Task: estimate the DFT (r2SCAN) result for a (100)-oriented surface of tetragonal InZnAu4Sr (space group I-4m2, No. 119) (film 3.5 angstroms in thickness).
Answer: average distance from each atom to its closest neighbor 2.840 Å, slab thickness d between the centres of the outermost atoms 2.788 Å and min. internuclear distance 2.677 Å

Q: What does DFT (r2SCAN) give for a (101)-oriented surface of tetragonal Ni2PdPtFe2 (space group P4/mmm, No. 123) (film 5.1 angstroms in thickness)?
A: The average distance from each atom to its closest neighbor is 2.450 Å, the slab thickness d between the centres of the outermost atoms is 4.036 Å and the min. internuclear distance is 2.354 Å.

Task: estimate the r2SCAN+rVV10 result for a free-standing 2D crystal of rhombohedral HgCa2I4 (space group R-3m, No. 166) (N = 2 layers).
Answer: average distance from each atom to its closest neighbor 3.238 Å, thickness excluding van der Waals radii 29.60 Å and average interlayer spacing 16.50 Å

Q: What does DFT (PBEsol) give for a (10-10)-oriented surface of hexagonal InPdGd (space group P-62m, No. 189) (film 13.1 angstroms in thickness)?
A: The average distance from each atom to its closest neighbor is 2.821 Å, the slab thickness d between the centres of the outermost atoms is 11.49 Å and the min. internuclear distance is 2.749 Å.

Q: What does DFT (r2SCAN) give for a (10-10)-oriented surface of hexagonal Ga2Cu3Mg (space group P63/mmc, No. 194) (film 7.2 angstroms in thickness)?
A: The average distance from each atom to its closest neighbor is 2.490 Å, the slab thickness d between the centres of the outermost atoms is 5.870 Å and the min. internuclear distance is 2.428 Å.

Q: What does DFT (r2SCAN) give for a (110)-oriented surface of tetragonal Zn4AuCa5 (space group P4/mmm, No. 123) (film 5.1 angstroms in thickness)?
A: The average distance from each atom to its closest neighbor is 2.873 Å, the slab thickness d between the centres of the outermost atoms is 3.946 Å and the min. internuclear distance is 2.686 Å.

Task: estimate the DFT (r2SCAN) result for a (100)-oriented surface of tetragonal WZr2Si2 (space group P4/mbm, No. 127) (film 6.7 angstroms in thickness).
Answer: average distance from each atom to its closest neighbor 2.587 Å, slab thickness d between the centres of the outermost atoms 5.417 Å and min. internuclear distance 2.469 Å

Q: What does DFT (r2SCAN) give for a (101)-oriented surface of tetragonal Ga2InTe4 (space group I-42m, No. 121) (film 10.9 angstroms in thickness)?
A: The average distance from each atom to its closest neighbor is 2.663 Å, the slab thickness d between the centres of the outermost atoms is 9.810 Å and the min. internuclear distance is 2.645 Å.